Computed values

HSE run on copper magnesium oxide Cu4MgO5 (I4/m) finished: calculated lowest direct bandgap = 3.19 eV
r²SCAN+rVV10 run on K2SrCdSb2 (Pmc21), (010) surface finished: ionization energy = 2.03 eV
r²SCAN run on Ba2MgTe3 (Pnma) finished: total magnetic moment per atom = 0.00 μ_B/atom
r²SCAN run on strontium copper fluoride SrCu2F6 (C2/c) finished: largest atomic magnetic moment = 0.76 μB, volume magnetization μ0M = 0.00 T, energy of the lowest non-ferromagnetic order relative to the ferromagnetic state = -1 meV per magnetic atom
r²SCAN+U+rVV10 run on F6K4Mg2O6OsTa (I4/mmm) finished: formation energy from the elements = -2.90 eV/atom
r²SCAN run on palladium osmium oxide PdOs2O6 (Immm) finished: volume per atom = 11.4 A^3/atom
r²SCAN+rVV10 run on Zn2SnO3(CO3) (P-1) finished: volume per atom = 10.8 A^3/atom
GGA-PBEsol run on Zr-Ni-Cu compound ZrNiCu2 (Cm) finished: formation energy from the elements = -0.26 eV/atom